Simulation summary

According to DFT-LDA, the (0 1 0) surface of BaS3Sn (Pnma, No. 62) (5.9 Å thin film) has a VBM depth below vacuum of 5.5 eV. At the N12-SX level, potassium substituting for strontium in cubic strontium ferrate(IV) (1 in every 8 substituted) shows a largest atomic spin magnetic moment of 3.025 μB. At the DFT (PBEsol) level, cadmium substituting for scandium (site 2 of 2) in HfO6PbSc2 (R3, No. 146) (1 in every 8 substituted) shows a net magnetic moment of the simulation cell (spin only) of 0.926 μB and a largest atomic spin magnetic moment of 0.144 μB. According to r2SCAN meta-GGA, a neutral Sc-on-In antisite in ScIn (P4/mmm) (32-atom cell) has a mean radial shift ⟨Δr⟩ of the defect's first neighbours (negative if inward) of -0.004 Å and a largest displacement of a host atom of 0.094 Å. According to SevenNet-l3i5 (machine-learned potential), AlBaFSi (P4/nmm, No. 129) has an elastic stiffness c44 of 20.14 GPa, an isotropic Poisson ratio (VRH) of 0.333, a polycrystalline longitudinal elastic wave velocity v_l of 4.314 km s⁻¹, a v_t (polycrystal) of 2.160 km s⁻¹ and a Debye temperature from elastic wave velocities of 257.2 K. At the r2SCAN-L level, I substituting for S (4-fold site) in Mo3S4 (R-3) (1 in 16) (remark: doubtful: it includes the strain energy of another functional's geometry) shows an energy of substitution of 0.9 eV. At the HSE12 level, the (0 0 1) surface of LiO6Si2Ti clinopyroxene (C2/c, No. 15) (7.4 Å thin film) shows a largest atomic spin magnetic moment of 0.707 μB. According to HISS, the (1 0 1) surface of In2MgPo4 (I-42m, No. 121) (5.7 Å thin film) has a VBM depth below vacuum of 5.8 eV.